- Be3ZnTe4 [P-43m]: DFT (PBEsol) calculated smallest direct gap 1.809 eV